DFT results

MoVN2 (P-6m2), on the lattice of NbVN2 by optB86b-vdW -> mean density of states in a window of roughly ±0.2 eV centred on EF 0.440 states/eV per atom, ⟨vF⟩ 3.424 10⁵ m/s